First-principles data

Task: estimate the PBE result for CsBaLuI6 (P312).
Answer: calculated electronic band gap 3.8 eV